Formula, Space group, Method, Remark, Highest Γ-point phonon frequency [cm⁻¹]
RbIrS₂, #166, SOGGA, without LO-TO splitting, 346
KRhS₂, #166, GGA-PBEsol, without LO-TO splitting, 324
SrTaP₂O₈, #12, GGA-PBEsol, without LO-TO splitting, 1174
HfNb₃CN₃, #221, GGA-PBEsol, without LO-TO splitting, 564